Simulation summary

1. AlNbN2 (R-3m), neutral N vacancy, 28-atom cell, from the pure elements: SevenNet-l3i5 (machine-learned potential) ΔE_f 2.72 eV